Relaxed structures from a DFT study of these cases:
- an As vacancy with added H near the interface of Al2O3 on In-terminated InAs(001)
- an As vacancy near the interface of Al2O3 on In-terminated InAs(001)

They can include metastable forms and reference structures, such as a clean host or a free molecule. Learned potentials proposed many of the starting structures, and made any amorphous part.

A periodic cell (Al62As39H3In48O104, charge +2), relaxed in r2SCAN:
256
Lattice="12.2171 0 0 0 12.2171 0 -0.1269 -0.2775 28.9809" pbc="T T T"
In 3.314 5.427 0.049
In 2.687 0.166 0.345
In 6.347 8.747 0.513
In 11.942 9.047 0.545
In 6.178 2.936 0.593
In 8.983 6.144 0.563
In 9.233 11.854 0.611
As 1.389 4.187 1.445
As 4.472 7.326 1.636
As 1.473 10.579 1.805
As 10.755 1.341 1.891
As 4.411 1.481 1.874
As 7.444 10.6 1.994
As 7.573 4.558 2.076
As 10.637 7.424 2.114
In 0.104 5.807 3.24
In 3.042 8.968 3.202
In 2.874 3.021 3.336
In 9.197 2.954 3.353
In 9.073 9.062 3.447
In 5.935 12.159 3.428
In 5.945 6.038 3.455
In 0.061 12.094 3.451
As 7.609 1.426 4.849
As 1.531 7.454 4.784
As 10.734 4.436 4.897
As 4.44 4.464 4.925
As 7.521 7.547 4.949
As 4.489 10.496 4.857
As 10.661 10.597 4.914
As 1.519 1.437 4.974
In 9.132 5.994 6.346
In -0.006 8.995 6.324
In 6.069 2.944 6.36
In 3.062 12.073 6.41
In 9.117 12.128 6.418
In 12.15 2.904 6.484
In 2.986 6.028 6.453
In 6.029 9.07 6.471
As 4.633 1.364 7.931
As 7.559 4.505 7.893
As 10.624 7.556 7.884
As 1.554 10.498 7.891
As 10.601 1.411 8.014
As 1.469 4.474 7.961
As 4.521 7.532 8.013
As 7.582 10.605 7.966
In 3.063 2.91 9.359
In 12.121 6.028 9.399
In 0.009 12.014 9.353
In 9.027 3.005 9.462
In 6.052 5.984 9.492
In 9.105 9.064 9.456
In 6.15 -0.087 9.561
In 3.07 9.096 9.556
As 1.499 1.42 10.848
As 1.432 7.528 10.941
As 4.515 4.388 10.996
As 10.591 4.552 10.952
As 7.574 7.527 11.025
As 10.685 10.588 10.957
As 7.671 1.437 11.137
As 4.628 10.622 11.148
In 9.956 0.556 12.258
In 11.878 2.682 12.305
In 2.828 5.863 12.388
In 2.939 -0.034 12.451
In 9.088 5.997 12.547
In 12.108 8.983 12.482
In 6.041 2.933 12.588
In 6.095 8.979 12.662
As 1.159 4.38 13.92
As 4.346 7.41 13.889
H 7.353 9.611 13.951
As 1.505 10.526 13.951
As 4.281 1.518 14.147
As 10.515 7.591 14.111
As 7.497 4.48 14.199
As 9.773 0.073 14.808
In 9.179 9.721 15.13
In 8.498 2.328 15.307
In 3.021 3.429 15.477
In 2.952 9.027 15.537
In 5.711 5.979 15.626
In 12.138 5.983 15.599
In 12.096 11.471 15.695
In 5.232 -0.045 16.009
O 4.775 10.12 16.029
O 6.9 1.245 16.09
O 11.175 9.689 16.281
O 3.976 5.023 16.521
O 6.644 7.715 16.583
O 1.459 6.811 16.91
O 11.081 5.017 17.067
O 3.983 7.675 17.142
Al 5.322 8.807 17.099
O 8.383 9.768 17.217
O 2.378 2.617 17.32
O 0.903 0.115 17.374
O 8.856 2.599 17.357
H 11.297 3.257 17.445
O 9.705 7.638 17.53
O 1.732 9.649 17.482
Al 3.074 6.162 17.62
Al 7.976 8.05 17.67
Al 7.136 1.312 17.84
O 11.452 2.316 17.751
O 8.179 5.304 17.767
Al 10.721 9.115 17.837
Al 0.924 1.77 17.93
Al 9.82 5.89 17.852
O 5.83 0.139 18.092
Al 1.291 8.099 18.125
O 8.586 0.425 18.433
Al 1.762 11.153 18.419
Al 8.148 3.754 18.512
Al 8.684 10.921 18.527
O 5.74 9.645 18.555
Al 9.869 1.755 18.687
O 6.662 2.798 18.715
O 10.438 10.63 18.765
O 3.364 11.5 18.814
O 2.578 4.896 18.94
O 11.956 8.405 18.928
Al 2.917 3.161 18.958
Al 5.01 11.185 19.075
O 2.436 7.37 19.256
O 7.464 7.69 19.293
O 5.494 5.153 19.393
O 1.545 2.159 19.569
O 9.952 5.889 19.604
O 9.176 3.037 19.797
O 8.053 10.16 19.93
O 0.775 11.482 19.935
Al 5.732 3.556 20.028
Al 6.33 6.506 19.971
O 10.664 0.942 20.128
O 4.18 2.653 20.088
Al 11.188 11.477 20.142
Al 6.535 9.167 20.214
Al 1.921 5.697 20.43
O 0.203 6.182 20.368
O 5.234 7.845 20.367
O 11.511 3.389 20.494
Al 3.528 7.937 20.54
Al 11.117 5.04 20.598
Al 11.63 7.832 20.608
O 5.498 10.736 20.769
Al 0.813 2.793 21.041
Al 9.072 6.567 21.034
O 9.887 8.127 21.044
O 2.972 9.455 21.219
Al 10.093 2.405 21.338
O 7.435 6.069 21.296
Al 1.548 -0.073 21.452
O 6.605 3.609 21.53
O 1.701 4.225 21.532
O 3.065 6.533 21.5
Al 8.901 9.729 21.459
O 10.594 10.54 21.525
O 3.302 0.099 21.615
O 5.901 1.156 21.732
Al 4.206 1.694 21.696
O 7.362 8.775 21.933
O 10.094 5.412 21.995
O 0.34 8.299 21.959
Al 4.102 10.658 21.977
O 0.81 1.393 22.088
O 8.786 1.617 22.228
O 8.249 11.17 22.341
Al 6.617 11.87 22.343
Al 1.689 9.357 22.522
O 0.854 10.942 22.506
Al 7.148 2.341 22.701
Al 6.982 5.089 22.729
O 3.624 2.794 22.907
O 11.008 2.984 22.944
O 5.21 5.16 23.021
Al 4.001 6.443 22.986
Al 11.428 10.755 23.114
O 4.857 7.92 23.156
O 5.387 10.99 23.203
Al 1.62 4.506 23.338
Al 9.005 0.202 23.429
O 0.265 5.6 23.391
Al 6.57 8.111 23.395
O 10.866 0.221 23.486
O 8.103 3.917 23.478
Al 10.761 4.955 23.631
O 3.047 10.389 23.59
Al 12.09 1.683 23.664
O 7.24 0.652 23.816
Al 0.121 7.448 23.829
O 1.874 8.204 23.807
Al 4.65 3.733 23.95
O 7.277 6.54 23.955
O 2.87 5.555 24.072
O 6.052 2.716 24.205
O 11.551 9.355 24.171
O 1.067 3.131 24.282
O 10.608 6.723 24.281
Al 4.27 11.305 24.484
O 8.967 11.308 24.92
O 6.612 9.044 24.96
O 4.42 0.674 25.101
Al 2.692 9.152 25.09
O 0.646 0.893 25.229
Al 8.365 3.614 25.172
Al 6.435 1.291 25.337
O 10.065 4.21 25.259
Al 7.511 10.454 25.52
O 4.472 4.495 25.602
O 0.493 7.565 25.697
Al 3.431 5.948 25.775
Al 7.317 6.372 25.769
O 3.584 7.74 25.787
O 4.237 10.123 25.789
O 8.145 2.014 25.911
Al 1.316 2.452 25.893
Al 12.026 9.274 25.909
Al 10.444 6.904 26.003
O 1.475 10.163 25.995
O 7.259 4.601 26.168
Al 5.226 8.425 26.178
O 6.44 11.717 26.176
O 8.75 7.104 26.44
O 11.416 10.917 26.396
Al 0.71 11.779 26.416
O 5.828 6.831 26.511
Al 9.733 11.17 26.534
Al 4.081 1.373 26.686
O 5.639 2.204 26.788
O 2.754 2.384 26.781
Al 5.663 4.004 26.787
Al 10.888 4.06 26.846
O 10.743 8.433 26.888
O 8.444 9.976 26.925
O 0.147 3.123 26.991
O 11.437 5.727 26.994
O 2.309 5.656 27.102
Al 5.133 10.96 27.127
Al 0.785 6.621 27.182
Al 8.72 1.771 27.605
O 9.558 0.227 27.676
O 5.558 9.38 27.718
O 4.054 -0.064 27.774
Al 9.129 8.585 27.751
O 10.02 2.927 27.884
O 0.974 0.361 27.991
H 9.242 5.119 28.059
O 5.046 4.25 28.423
O 0.938 7.604 28.561
In 11.932 2.045 28.791
O 7.582 1.508 28.875
O 8.046 7.728 28.9
O 10.038 9.756 28.944

A periodic cell (Al62As39H3In48O104, charge +2), relaxed in HSE06:
256
Lattice="12.2171 0 0 0 12.2171 0 -0.1269 -0.2775 28.9809" pbc="T T T"
In 3.307 5.478 0.013
O 8.16 8.008 0.017
In 2.669 0.217 0.327
In 6.313 8.777 0.506
In 11.887 9.189 0.456
In 6.182 3.025 0.606
In 8.975 6.147 0.65
In 9.151 11.955 0.676
As 1.367 4.27 1.431
As 4.428 7.384 1.653
As 1.423 10.655 1.8
As 10.722 1.435 1.899
As 4.395 1.551 1.851
As 7.398 10.637 2.013
As 10.636 7.563 2.075
As 7.511 4.624 2.16
In 0.09 5.932 3.217
In 2.995 9.05 3.211
In 2.857 3.098 3.308
In 5.896 0.017 3.433
In 9.164 3.028 3.4
In 5.881 6.121 3.499
In 9.053 9.134 3.46
In 0.004 12.168 3.453
As 1.491 7.551 4.815
As 1.471 1.537 4.938
As 7.545 1.512 4.882
As 4.373 4.545 4.946
As 10.705 4.569 4.88
As 7.489 7.64 4.95
As 4.429 10.599 4.872
As 10.61 10.676 4.938
In 2.975 -0.035 6.41
In 9.054 -0.01 6.431
In 6.003 3.047 6.393
In 12.142 3.041 6.447
In 9.097 6.101 6.357
In 12.152 9.078 6.358
In 2.955 6.13 6.482
In 6.007 9.179 6.458
As 4.493 1.51 7.947
As 10.584 1.529 7.948
As 7.51 4.634 7.896
As 10.578 7.632 7.942
As 1.456 10.624 7.905
As 1.412 4.598 7.988
As 4.525 7.636 8.003
As 7.513 10.718 7.993
In 12.137 -0.053 9.375
In 2.979 3.078 9.447
In 9.035 3.117 9.374
In 5.984 0.014 9.525
In 6.039 6.114 9.544
In 12.091 6.122 9.486
In 3.032 9.204 9.483
In 9.043 9.167 9.475
As 1.438 1.486 10.92
As 1.475 7.658 10.928
As 7.513 1.653 10.951
As 10.5 4.603 10.991
As 10.615 10.72 10.966
As 4.485 4.548 11.052
As 7.538 7.689 11.09
As 4.452 10.763 11.119
In 9.176 0.225 12.342
In 11.975 2.906 12.319
In 0.025 9.24 12.418
In 2.868 6.07 12.492
In 2.942 0.155 12.615
In 5.991 3.016 12.608
In 9.145 6.225 12.593
In 6.05 9.273 12.637
H 10.588 1.562 12.934
As 10.931 7.618 13.906
As 1.36 4.332 13.956
As 7.421 4.726 14.043
As 4.295 7.718 14.007
As 7.68 11 14.003
As 1.222 10.958 14.088
As 4.541 1.487 14.267
H 7.988 7.92 15.106
In 9.208 9.194 15.09
In -0.021 5.912 15.472
In 2.896 9.496 15.48
In 3.171 3.296 15.559
In 5.709 6.11 15.588
In 6.039 -0.133 15.806
In 8.456 3.419 15.988
O 7.317 1.659 16.314
O 11.023 9.825 16.295
O 4.744 10.14 16.255
In 12.127 11.569 16.342
O 4.011 5.031 16.421
O 10.562 5.192 16.399
O 6.471 7.623 16.837
O 1.384 6.598 16.945
Al 5.127 8.706 17.244
O 1.705 -0.062 17.315
O 2.499 2.608 17.419
O 1.676 9.512 17.432
O 8.571 9.873 17.384
O 7.985 4.937 17.458
Al 9.486 5.897 17.514
O 3.859 7.57 17.508
O 9.435 7.642 17.541
O 11.736 1.172 17.637
Al 3.03 6.013 17.564
O 9.505 2.883 17.713
Al 7.747 8.335 17.835
Al 10.49 9.116 17.828
O 6.174 0.017 18.044
Al 7.385 1.328 18.031
Al 1.23 1.487 18.007
Al 1.168 7.956 18.066
O 6.108 9.479 18.522
Al 2.074 10.9 18.471
O 8.852 0.543 18.586
Al 8.825 11.041 18.678
Al 10.496 1.867 18.796
O 11.79 8.27 18.788
O 10.565 10.642 18.811
Al 8.507 3.83 18.863
O 7.046 2.768 18.989
O 2.611 4.859 18.971
O 3.669 10.923 18.966
Al 5.341 11.034 19.008
Al 2.97 3.127 19.087
O 9.55 5.454 19.296
O 2.079 7.343 19.426
O 7.554 7.53 19.44
O 5.541 5.017 19.453
O 11.759 3.233 19.637
O 1.738 1.945 19.675
O 0.94 11.367 19.852
Al 6.237 6.437 20.011
O 8.142 10.119 19.992
O 4.341 2.553 20.085
Al 5.886 3.475 20.125
O 9.428 3.1 20.247
O -0.075 5.93 20.183
Al 11.363 11.356 20.184
O 10.816 0.822 20.34
Al 10.848 4.618 20.332
O 5.179 7.813 20.298
Al 6.623 9.052 20.324
Al 1.716 5.636 20.372
Al 11.587 7.62 20.495
Al 3.438 7.807 20.46
Al 8.931 6.52 20.745
O 5.662 10.611 20.777
O 9.862 8.013 20.868
Al 0.608 2.649 20.99
O 2.964 9.315 21.224
O 7.357 6.015 21.323
Al 1.689 -0.182 21.381
O 3.017 6.384 21.426
O 3.436 -0.069 21.539
Al 10.022 2 21.485
O 1.491 4.158 21.504
Al 8.988 9.63 21.488
O 10.649 10.427 21.518
Al 4.291 1.526 21.62
O 6.01 0.961 21.679
O 6.718 3.495 21.678
O 10.048 5.432 21.731
O 0.286 8.125 21.874
Al 4.14 10.479 21.921
O 7.388 8.721 21.994
O 1.053 1.255 22.076
O 11.376 2.738 22.316
Al 6.661 11.63 22.334
Al 1.627 9.221 22.435
O 0.864 10.84 22.385
O 8.351 11.075 22.435
O 8.785 1.583 22.605
Al 7.053 2.072 22.691
Al 7.011 5.088 22.782
O 3.87 2.571 22.906
Al 3.947 6.33 22.908
O 5.2 5.088 22.975
O 4.803 7.826 23.07
Al 11.459 10.74 23.077
O 5.388 10.808 23.174
Al 1.335 4.546 23.278
O -0.027 5.604 23.429
Al 6.489 8.094 23.433
O 10.892 0.183 23.478
Al 0.046 1.558 23.539
O 8.467 4.383 23.532
Al 10.273 5.204 23.536
O 3.039 10.325 23.56
Al 8.99 0.055 23.663
Al -0.038 7.454 23.748
O 1.746 8.175 23.81
O 7.137 0.438 23.879
Al 4.752 3.648 23.904
O 2.728 5.493 23.986
O 7.138 6.551 24.035
O 11.524 9.342 24.107
O 6.336 2.793 24.206
O 0.972 3.085 24.207
O 10.335 6.869 24.216
Al 4.276 11.246 24.43
O 4.491 0.622 25.043
O 6.54 9.044 24.992
Al 2.67 9.135 25.011
Al 8.348 3.605 25.119
O 8.993 11.208 25.12
O 0.73 0.829 25.167
O 10.112 4.122 25.209
Al 6.474 1.222 25.384
O 4.473 4.506 25.513
O 0.251 7.503 25.639
Al 7.473 10.437 25.606
Al 3.318 5.896 25.663
O 3.578 7.688 25.685
Al 1.302 2.424 25.817
Al 7.275 6.349 25.819
Al 11.977 9.287 25.849
O 4.188 10.107 25.776
O 8.175 1.976 25.866
O 1.441 10.11 25.946
Al 10.442 6.942 25.965
O 7.24 4.57 26.166
Al 5.177 8.394 26.208
O 6.415 11.704 26.274
O 11.417 10.924 26.4
Al 0.714 11.752 26.391
O 8.739 7.003 26.518
Al 4.073 1.352 26.599
O 2.78 2.401 26.625
O 5.848 6.855 26.64
O 5.614 2.21 26.71
Al 5.625 4.008 26.751
Al 10.925 4.027 26.76
O 10.588 8.534 26.783
Al 9.749 10.896 26.876
O 0.199 3.126 26.961
O 11.362 5.722 27
O 8.237 9.868 27.049
O 2.251 5.695 27.06
Al 0.706 6.626 27.137
Al 5.054 10.945 27.121
Al 8.734 1.756 27.564
O 3.988 -0.048 27.73
O 9.462 0.173 27.725
Al 9.001 8.458 27.704
O 10.072 2.881 27.81
O 5.407 9.369 27.76
O 0.969 0.385 27.956
H 9.241 5.01 28.223
O 4.996 4.246 28.382
O 0.82 7.75 28.404
O 10.039 9.951 28.727
O 7.578 1.647 28.844
In 11.922 2.065 28.751

A periodic cell (Al62As39H3In48O104, charge +1, net moment 1 μB), relaxed in HSE06:
256
Lattice="12.2171 0 0 0 12.2171 0 -0.1269 -0.2775 28.9809" pbc="T T T"
O 8.166 8.033 0.016
In 2.683 0.2 0.311
In 6.305 8.767 0.479
In 11.963 9.066 0.512
In 6.152 3.047 0.598
In 8.962 6.152 0.603
In 9.259 11.838 0.681
As 1.387 4.244 1.426
As 4.44 7.361 1.642
As 4.406 1.524 1.841
As 1.46 10.624 1.793
As 10.746 1.396 1.891
As 7.407 10.618 1.995
As 7.529 4.615 2.141
As 10.642 7.471 2.095
In 0.095 5.859 3.235
In 3.019 9.019 3.21
In 2.872 3.061 3.3
In 5.914 -0.008 3.419
In 9.164 2.989 3.369
In 9.058 9.091 3.424
In 0.03 12.127 3.444
In 5.9 6.098 3.487
As 1.505 7.508 4.801
As 1.497 1.491 4.932
As 7.562 1.478 4.871
As 4.397 4.509 4.929
As 10.71 4.498 4.885
As 7.511 7.604 4.942
As 4.454 10.566 4.864
As 10.63 10.623 4.908
In 9.113 6.055 6.349
In 12.164 9.033 6.35
In 9.081 -0.059 6.402
In 6.023 3.011 6.386
In 12.16 2.978 6.445
In 6.028 9.141 6.447
In 2.996 12.135 6.411
In 2.974 6.088 6.465
As 4.524 1.462 7.937
As 10.602 1.467 7.937
As 7.533 4.59 7.895
As 10.594 7.584 7.936
As 1.468 10.578 7.9
As 1.441 4.542 7.963
As 4.546 7.592 7.982
As 7.549 10.67 7.97
In 3.008 3.031 9.435
In 9.062 3.06 9.365
In 12.15 12.115 9.384
In 6.031 -0.034 9.507
In 6.062 6.084 9.536
In 12.119 6.062 9.461
In 3.048 9.149 9.471
In 9.056 9.119 9.478
As 1.473 1.441 10.903
As 7.554 1.595 10.949
As 1.505 7.576 10.901
As 4.513 4.51 11.033
As 10.545 4.535 10.969
As 10.636 10.654 10.967
As 7.546 7.649 11.103
As 4.508 10.698 11.076
In 12.011 2.841 12.327
In 9.202 0.153 12.364
In 0.076 9.165 12.399
In 2.898 6.014 12.497
In 2.958 0.035 12.565
In 6.025 2.984 12.579
In 9.175 6.155 12.557
In 6.021 9.203 12.679
H 10.624 1.52 12.907
As 10.929 7.556 13.88
As 1.373 4.301 13.978
As 7.5 4.643 14.045
As 1.214 10.918 14.004
As 7.665 10.949 14.015
As 4.257 7.659 14.055
As 4.507 1.508 14.199
H 7.921 7.897 15.076
In 9.213 9.13 15.101
In -0.006 5.897 15.49
In 5.803 6.082 15.535
In 2.773 9.508 15.472
In 3.226 3.336 15.584
In 6.127 0.073 15.723
In 8.569 3.408 16.041
In 11.834 11.769 16.147
O 10.986 9.738 16.233
O 7.319 1.734 16.377
O 4.545 9.913 16.373
O 4.04 5.104 16.457
O 10.603 5.174 16.475
O 6.35 7.548 16.919
O 1.451 6.606 16.957
O 1.606 -0.113 17.214
O 2.655 2.577 17.442
Al 5.007 8.598 17.409
O 1.669 9.422 17.438
O 8.507 9.843 17.366
O 8.011 4.912 17.466
O 9.36 7.631 17.48
O 11.863 1.461 17.641
Al 9.491 5.902 17.553
Al 3.039 5.973 17.653
O 9.516 2.86 17.816
Al 7.682 8.311 17.831
Al 10.419 9.133 17.778
O 5.917 0.109 17.922
Al 1.347 1.454 17.955
Al 7.225 1.334 18.098
Al 1.06 7.928 18.086
O 3.867 7.481 18.192
Al 1.985 10.879 18.39
O 6.064 9.487 18.538
O 8.526 0.443 18.725
O 10.504 10.688 18.739
Al 8.744 11.005 18.667
Al 10.771 2.144 18.818
O 11.667 8.252 18.753
Al 8.49 3.834 18.914
Al 5.239 11.05 18.927
O 7.007 2.814 19.032
O 2.548 4.866 19.005
O 3.561 10.924 18.983
Al 2.977 3.149 19.123
O 9.527 5.514 19.333
O 7.542 7.526 19.45
O 5.508 5.06 19.503
O 1.792 7.401 19.57
O 1.735 1.975 19.665
O 11.797 3.372 19.715
O 0.884 11.406 19.8
O 8.134 10.054 19.984
O 4.329 2.593 20.133
Al 6.214 6.475 20.069
Al 11.305 11.434 20.092
O 10.803 0.925 20.246
Al 5.864 3.525 20.179
Al 3.451 7.801 20.175
O 9.443 3.244 20.331
O 12.079 5.943 20.265
Al 6.608 9.089 20.349
Al 10.786 4.684 20.429
Al 1.663 5.69 20.415
O 5.223 7.871 20.446
Al 11.582 7.652 20.493
O 5.654 10.683 20.725
Al 8.897 6.589 20.759
O 9.858 8.058 20.893
Al 0.64 2.689 21.017
O 3.001 9.271 21.162
Al 1.677 -0.187 21.325
O 3.091 6.417 21.313
O 7.346 6.052 21.363
O 3.424 -0.058 21.527
Al 10.02 2.038 21.459
O 1.507 4.194 21.541
Al 8.994 9.649 21.474
O 10.648 10.496 21.461
Al 4.271 1.536 21.639
O 5.995 1.006 21.672
O 6.73 3.529 21.707
O 9.996 5.522 21.8
O 0.234 8.152 21.908
Al 4.133 10.473 21.864
O 7.394 8.757 22.028
O 1.056 1.251 22.058
O 11.385 2.738 22.315
O 0.897 10.815 22.342
Al 6.642 11.655 22.264
Al 1.661 9.182 22.36
O 8.341 11.122 22.37
O 8.787 1.617 22.574
Al 7.047 2.093 22.698
Al 7.024 5.113 22.811
Al 3.957 6.375 22.832
O 3.87 2.58 22.933
O 5.207 5.119 22.961
Al 11.491 10.737 23.018
O 5.397 10.811 23.126
O 4.804 7.833 23.207
Al 1.331 4.577 23.3
O 10.9 0.182 23.442
Al 0.047 1.559 23.52
O -0.04 5.623 23.459
Al 6.501 8.103 23.453
O 3.053 10.32 23.53
Al 8.985 0.09 23.574
O 8.473 4.399 23.565
Al 10.25 5.256 23.579
O 7.135 0.479 23.848
Al -0.041 7.484 23.755
O 1.747 8.188 23.781
Al 4.758 3.685 23.893
O 2.741 5.535 23.943
O 7.168 6.569 24.068
O 11.504 9.383 24.123
O 6.343 2.826 24.219
O 0.974 3.095 24.201
O 10.347 6.91 24.274
Al 4.289 11.243 24.384
O 4.511 0.608 25.033
Al 2.667 9.146 24.977
O 6.565 9.059 25.013
O 8.961 11.274 25.045
Al 8.343 3.631 25.149
O 0.717 0.839 25.16
O 10.101 4.156 25.251
Al 6.486 1.241 25.374
O 4.475 4.532 25.5
Al 3.33 5.93 25.622
O 0.304 7.532 25.647
Al 7.478 10.441 25.608
O 3.544 7.72 25.725
O 4.205 10.122 25.748
Al 1.298 2.435 25.805
O 8.185 1.995 25.891
Al 7.296 6.392 25.855
Al 11.984 9.299 25.855
O 1.443 10.13 25.941
Al 10.446 6.958 26.02
O 7.242 4.603 26.195
Al 5.163 8.413 26.19
O 6.447 11.721 26.276
O 11.411 10.944 26.406
Al 0.724 11.763 26.382
Al 4.076 1.358 26.572
O 2.776 2.395 26.609
O 5.841 6.883 26.645
O 8.753 7.073 26.556
O 5.607 2.226 26.693
Al 5.619 4.026 26.741
Al 9.725 11.089 26.673
Al 10.932 4.041 26.785
O 10.691 8.508 26.88
O 0.201 3.125 26.962
O 2.264 5.666 27.015
O 11.389 5.73 27.015
O 8.376 9.942 27.018
Al 0.74 6.623 27.126
Al 5.062 10.967 27.089
Al 8.735 1.791 27.6
O 3.992 -0.038 27.711
O 9.483 0.2 27.747
O 5.437 9.4 27.737
O 10.09 2.896 27.849
Al 9.099 8.552 27.791
O 0.978 0.38 27.954
H 9.198 5.018 28.166
O 4.979 4.258 28.37
O 0.921 7.63 28.484
O 7.554 1.703 28.836
In 11.948 2.071 28.762
O 10.062 9.793 28.93
In 3.156 5.222 28.958
